[r2SCAN meta-GGA] CuAsTeO6 (P-31c): average on-site harmonic force constant for copper = 30 N/m, average on-site harmonic force constant for arsenic = 492 N/m, average on-site harmonic force constant for tellurium = 649 N/m, average on-site harmonic force constant for oxygen = 217 N/m
[r2SCAN meta-GGA] PbZrO3 (Pbam): average on-site harmonic force constant for lead = 95 N/m, average on-site harmonic force constant for zirconium = 315 N/m, average on-site harmonic force constant for oxygen = 151 N/m
[r2SCAN meta-GGA] ordered Ba0.5Sr1.5Si (Pmc21): average on-site harmonic force constant for barium = 46 N/m, average on-site harmonic force constant for strontium = 56 N/m, average on-site harmonic force constant for silicon = 58 N/m
[r²SCAN+rVV10] In2TeS2 (I41md): average on-site harmonic force constant for indium = 152 N/m, average on-site harmonic force constant for tellurium = 87 N/m, average on-site harmonic force constant for sulfur = 132 N/m
[r²SCAN+rVV10] Hg3AsS4Cl (P63mc): average on-site harmonic force constant for mercury = 79 N/m, average on-site harmonic force constant for arsenic = 182 N/m, average on-site harmonic force constant for sulfur = 131 N/m, average on-site harmonic force constant for chlorine = 31 N/m
[r2SCAN meta-GGA] B19 WIr: average on-site harmonic force constant for tungsten = 243 N/m, average on-site harmonic force constant for iridium = 272 N/m
[r²SCAN+U] HoFeO3 (Pnma): average on-site harmonic force constant for holmium = 226 N/m, average on-site harmonic force constant for iron = 258 N/m, average on-site harmonic force constant for oxygen = 184 N/m
[r2SCAN meta-GGA] Heusler Co2TiSn (Fm-3m): average on-site harmonic force constant for cobalt = 133 N/m, average on-site harmonic force constant for titanium = 161 N/m, average on-site harmonic force constant for tin = 210 N/m